{"formula": "FeNi2TeO6", "sg": "R3, rhombohedral", "xc": "PBE+U", "largest on-site spin moment [μB]": 4.200}
{"formula": "Cs2Rb2Cr2O5", "sg": "C2/c, monoclinic", "xc": "r2SCAN meta-GGA", "largest on-site spin moment [μB]": 2.630}
{"formula": "huntite-type YFe3B4O12", "sg": "R32, rhombohedral", "xc": "PBE+U", "largest on-site spin moment [μB]": 4.360}
{"formula": "Ba2Co2CrF12", "sg": "P-1, triclinic", "xc": "PBE+U", "largest on-site spin moment [μB]": 3.040}
{"formula": "KMn4O5F", "sg": "P-4m2, tetragonal", "xc": "r2SCAN meta-GGA", "largest on-site spin moment [μB]": 3.980}
{"formula": "Sr5V3Fe2O15", "sg": "P-3m1", "xc": "r2SCAN meta-GGA", "largest on-site spin moment [μB]": 3.960}
{"formula": "VAl3O6", "sg": "R3, rhombohedral", "case": "(0001) biaxial strain, ε = -2%", "xc": "GGA-PBEsol", "largest on-site spin moment [μB]": 1.813}
{"formula": "LuV4Fe4Al4", "sg": "I4/mmm, tetragonal", "xc": "GGA-PBE", "largest on-site spin moment [μB]": 1.480}
{"formula": "Zn3B2VO8", "sg": "Pmc21, orthorhombic", "xc": "r2SCAN meta-GGA", "largest on-site spin moment [μB]": 1.050}
{"formula": "Li2CaV2O7", "sg": "Cmcm, orthorhombic", "xc": "r2SCAN meta-GGA", "largest on-site spin moment [μB]": 0.000}
{"formula": "Sr2FeSi2O7", "sg": "P-421m", "xc": "r2SCAN meta-GGA", "largest on-site spin moment [μB]": 3.590}
{"formula": "CaFe10Si2", "sg": "P4/nmm, tetragonal", "xc": "GGA-PBE", "largest on-site spin moment [μB]": 2.430}
{"formula": "Na2VO3", "sg": "Cmc21, orthorhombic", "xc": "r2SCAN0", "largest on-site spin moment [μB]": 1.006}
{"formula": "Ca4RuMnO8", "sg": "P4/mmm, tetragonal", "xc": "r2SCAN meta-GGA", "largest on-site spin moment [μB]": 3.010}
{"formula": "EuPt2NiGe2", "sg": "P63/mmc, hexagonal", "xc": "PBE+U", "largest on-site spin moment [μB]": 6.710}
{"formula": "Mn3S2Se", "sg": "I-4m2, tetragonal", "case": "ferromagnetic", "xc": "GGA-PBEsol", "largest on-site spin moment [μB]": 4.189}